First-principles data

The B$_\text{Si}$-Al$_\text{Si}$ complex in sinoite (Si$_{2}$N$_{2}$O) (charge-state-specific ground-state geometry) was studied in DFT-HSE06 (remark: not checked against measurements), where its relaxation volume (charge +1, Fermi level at the valence band top) equals -4.7 Å³ and its relaxation volume (charge +1, Fermi level at the conduction band bottom) equals 4.6 Å³. Within HSE06 on r2SCAN+rVV10 geometries, polar orthorhombic (Pca21) HfO2 with Mg on 6.25% of the cation sites and compensating vacancies on 3.12% of the O sites ((111) film at +2% biaxial strain, one quasi-random Hf30Mg2O62 cell, uniform polarization reversal with oxygen crossing the cation planes, through Pbcm) (remark: not checked against measurements) is found to have a switching barrier of 204.3 meV per formula unit. A C atom (bonded to H and 2 C, and to Ge of the surface) of intact adsorbed MgCp2 on pristine p(2×2)-reconstructed Ge(100) with buckled dimers (adsorption density 0.78 nm⁻²) was studied in r2SCAN+rVV10 (remark: partly dissociated, with a bond stretched by over 18%), where its bond length C-H equals 1.09 Å, its bond length C-C equals 1.46 Å, its bond length C-Ge (to the surface) equals 2.13 Å and its height above the adsorbate-free surface's top heavy atom equals 1.6 Å. aqueous Si-Ge scission with F⁻ as the etching species (Si(OH)F$_{2}$-GeH$_{3}$ cluster for SiGe) (explicit solvation by 3 further H2O, 1 mol dm⁻³ etchant, by an associative mechanism) was studied in LC-ωPBE-D3(BJ)/SMD//B3LYP-D4 (remark: this method missed its lab check), where its Gibbs energy of the reactant complex relative to the separated reactants (25 °C) equals 19.1 kJ/mol, its Gibbs energy of the first intermediate relative to the separated reactants (adduct, 25 °C) equals -4.3 kJ/mol, its Gibbs energy of the second transition state relative to the separated reactants (Si-Ge breaks, 25 °C) equals 70.9 kJ/mol, its Gibbs energy of the second intermediate relative to the separated reactants (with the bond broken and a new group on the center, 25 °C) equals 50.8 kJ/mol, its Gibbs energy of the third intermediate relative to the separated reactants (with the bond broken and a new group on the center, 25 °C) equals 60.9 kJ/mol and its Gibbs energy of the product complex relative to the separated reactants (25 °C) equals -95.8 kJ/mol. Within r2SCAN-D4/SMD//B3LYP-D4, NH$_{4}$⁺-assisted cleavage by F⁻ of the Si–Ge bond in a SiH(GeH$_{3}$)$_{2}$-GeH$_{3}$ cluster representing SiGe in water (3 extra explicit H2O, [preassociated etchant] = 1 M, associative mechanism) (remark: this method missed its lab check; no saddle was found, so a constrained structure stands in for it; in ωB97M-V/SMD it lies below a neighboring minimum, so is no barrier from that side) is found to have a Gibbs energy of the first transition state relative to the separated reactants (Si-F forms, 25 °C) of 57.7 kJ/mol. A C atom (bonded to 1 C at 1.73 Å and 3 Si at 1.90 to 2.00 Å; bonded to the added C; 1.2 Å into the 4H-SiC from the interface) at C on Si's site (charge 0; 2.0 Å into the 4H-SiC from the interface) in a stack of SiO$_{2}$ on (1$\bar{1}$00)-oriented SiC (4H polytype) was studied in DFT-HSE06 (remark: one small model of the interface), where its intrinsic-atomic-orbital (IAO) charge of C (ground state) equals -0.83 e. The reaction Ge-Ge + HCl → Ge-Cl + H-Ge of one molecule with one Ge-Ge bond in amorphous GeSe network (one 2.58 Å Ge–Ge bond picked for a low transition state, attacked Ge bonded to 3 Se and 1 Ge, leaving Ge bonded to 1 Se and 2 Ge at 93° and 97° to the bond) was studied in transition-state theory on r2SCAN+rVV10 (remark: not checked against measurements; a learned potential made the glass; may be several orders of magnitude too high; the attacked bond doesn't fully break; no tunnelling or back reaction), where its log10 of the rate constant in s⁻¹ (once the molecule is beside the bond, 25 °C) equals 4.7 and its log10 of the rate per bond in s⁻¹ (in equilibrium with the gas at 1 bar, 25 °C) equals -8.4. Within LAK on r2SCAN geometries, a Ga atom (bonded to 5 O; 3.87 Å from the defect) at two interstitial H from a split H2 (charge 0; as one H on metal and a hydroxyl; the metals nearest to either H are In at 1.7 Å, Ga at 2.5 Å, In at 2.7 Å, In at 2.8 Å and In at 3.0 Å) in amorphous In-Ga oxide (In:Ga = 2:1) (remark: such values missed their lab check; a learned potential made the glass) is found to have a quadrupole coupling C_Q of ⁷¹Ga of 7.8 MHz. HfAu$_{3}$ [No. 59] (cell chosen so that a < b) was studied in DFT-PBEsol, where its lattice constant a equals 4.7871 Å, its lattice constant b equals 5.9988 Å and its lattice constant c equals 4.8912 Å. Within r2SCAN ΔSCF on r2SCAN+rVV10 geometries, a Cl atom (in Cl3Si; bonded to Si; one of 3 alike) of reacted SiCl4 (split into Cl3Si (on P) and Cl (on In)) on bare InP(110) (coverage 0.68 per nm²) (remark: not checked against measurements; other products may be lower) is found to have a core-level Cl 2p3/2 binding-energy shift (relative to Cl bonded to Si in gaseous SiCl4) of -1.62 eV, an initial-state part of the Cl 2p3/2 shift (relative to Cl bonded to Si in gaseous SiCl4) of 0.31 eV and a final-state (screening) part of the Cl 2p3/2 shift (relative to Cl bonded to Si in gaseous SiCl4) of -1.93 eV. Si-O scission by F⁻ (aqueous, HSQ cluster model SiH$_{2}$(OSiH$_{3}$)-OSiH$_{3}$) (explicit solvation by 3 further H2O, 1 mol dm⁻³ etchant, by an associative mechanism) was studied in B3LYP-D4/C-PCM (remark: this method missed its lab check; rough, as its top isn't a saddle), where its Gibbs energy rise at 25 °C (between the two points that set ωB97M-V's barrier) equals 78.5 kJ/mol. a cluster of 6 Zn atoms on Mo(110) precovered with 0.5 ML of O at threefold sites in a (2×1) pattern (putative global minimum, unreacted with the surface) was studied in RPBE (remark: the same calculation in r2SCAN+rVV10 missed its lab check; a larger cell may hold a lower, longer shape; the flat form isn't level), where its binding energy per atom against isolated adatoms (positive if bound) equals 0.15 eV, its energy to detach one atom as an isolated adatom equals 0.14 eV, its energy per atom relative to the bulk metal equals 0.24 eV, its binding energy per atom against free atoms (positive if bound) equals 0.50 eV and its energy to split into adsorbed clusters of 3 and 3 atoms equals -0.12 eV.